At the r²SCAN+U level, PbSb2O6-type MnSb2O6 shows an elastic constant C11 of 293 GPa, an elastic constant C12 of 140 GPa, an elastic constant C13 of 68.8 GPa, an elastic constant C33 of 141 GPa, an elastic constant C44 of 44.3 GPa and an elastic constant C15 of -4.0 GPa. At the r²SCAN+U level, TiV2O4 (space group Fd-3m) shows an elastic constant C11 of 276 GPa, an elastic constant C12 of 134 GPa and an elastic constant C44 of 65.3 GPa. At the r2SCAN level, GdOsB4 (space group Pbam) shows an elastic constant C44 of 174 GPa, an elastic constant C55 of 187 GPa and an elastic constant C66 of 223 GPa. According to r²SCAN+U, Ba2Fe2AlF11 (space group P32) has an elastic constant C15 of 3.9 GPa.